Computed values

ZnW2O6 (Cc)
functional: r2SCAN+U
electron m* at 6° relative to the c axis: 1.8 m0
electron effective mass m_e* along the b direction: 2.1 m0
effective electron mass at 6° to the a* axis: 2.8 m0

Li2ThSnCl8 (P-1)
functional: r2SCAN+rVV10
electron mass parallel to the c-axis: 1.2 m0
effective electron mass at 21° to the [110] direction: 23 m0
effective electron mass at 22° to the [1−10] direction: 30 m0

Rb2NaVOF5 (I4mm)
functional: r2SCAN+U
electron effective mass in the ab plane: 17 m0
electron mass parallel to the c-axis: 19 m0

FePTe (P2_1/c)
functional: r2SCAN meta-GGA
effective electron mass at 7° to the [10−1] direction: 1.4 m0
electron effective mass m_e* along the b direction: 1.9 m0
effective electron mass at 7° to the [101] direction: 2.3 m0

CsAgHBr3 (C2/m)
functional: r2SCAN+rVV10
electron m* at 6° relative to the c axis: 0.44 m0
electron effective mass m_e* along the b direction: 0.62 m0
effective electron mass at 6° to the a* axis: 0.74 m0

LiEu3SiO4Cl3 (Pmna)
functional: r2SCAN meta-GGA
electron effective mass along [100]: 0.47 m0
electron mass parallel to the c-axis: 0.47 m0
electron effective mass m_e* along the b direction: 0.55 m0

OsCl4 (Cmmm)
functional: r2SCAN+rVV10
electron effective mass along [100]: 2.6 m0
electron mass parallel to the c-axis: 4.0 m0
electron effective mass m_e* along the b direction: 18 m0

CaZr(AsO4)2 (I-4m2)
functional: r2SCAN meta-GGA
electron effective mass in the ab plane: 0.52 m0
electron mass parallel to the c-axis: 0.84 m0

PbTbCuSe3 (Pnma)
functional: r2SCAN meta-GGA
electron effective mass m_e* along the b direction: 0.46 m0
electron mass parallel to the c-axis: 0.47 m0
electron effective mass along [100]: 2.1 m0

Fr2KCmF6 (I4/m)
functional: r2SCAN meta-GGA
electron effective mass in the ab plane: 0.42 m0
electron mass parallel to the c-axis: 0.44 m0

NaLaMgH6 (P3)
functional: r2SCAN meta-GGA
electron effective mass in the ab plane: 1.4 m0
electron mass parallel to the c-axis: 2.8 m0

guanajuatite (Bi2Se3)
functional: r2SCAN+rVV10
electron effective mass m_e* along the b direction: 0.34 m0
electron mass parallel to the c-axis: 0.46 m0
electron effective mass along [100]: 0.54 m0
measured: Bi2Se3 (R-3m): electron mass = 0.124 m_e (in the basal plane, cyclotron mass, B parallel to c), electron mass = 0.25 m_e (9e+19 carriers per cm³, along c, high carrier concentration, nonparabolic band, Shubnikov-de Haas)

AcGaSe2 (P21/m)
functional: r2SCAN+rVV10
effective electron mass at 14° to the a* axis: 0.40 m0
electron m* at 14° relative to the c axis: 0.43 m0
electron effective mass m_e* along the b direction: 0.72 m0

RbTl2Rh3F12 (R-3m)
functional: r2SCAN meta-GGA
electron effective mass in the ab plane: 2.7 m0
electron mass parallel to the c-axis: 27 m0

CuInZrSe3 (P21/m)
functional: r2SCAN meta-GGA
electron effective mass m_e* along the b direction: 0.44 m0
effective electron mass at 4° to the a* axis: 0.87 m0
electron m* at 4° relative to the c axis: 1.2 m0

K14Ba2O9 (P-3)
functional: r2SCAN meta-GGA
electron effective mass in the ab plane: 0.47 m0
electron mass parallel to the c-axis: 0.48 m0